Calculated properties

crystal & case & method & remark & E_act (adsorbed reactants → TS) [eV] & ΔE_TS (vs. separated reactants) [eV] & overall ΔE‡ including the desorption step (greatest rise from any state to any that follows it) [eV] \\
\hline
α-cristobalite SiO2(101) with 4.9 single silanols per nm² & reaction B-O-H* + InMe3 → B-O-InMe2* + CH4 (next cycle's ligand exchange; following O-H* + BCl3 → O-BCl2* + HCl and then O-BCl2* + H2O → O-BCl(OH)* + HCl and then O-BCl(OH)* + H2O → O-B(OH)2* + HCl; the grafted B is bonded to one O of the surface), 1.63 nm² cell & r2SCAN+rVV10 & this method missed its lab check on barriers & 0.66 & -0.21 & 0.66 \\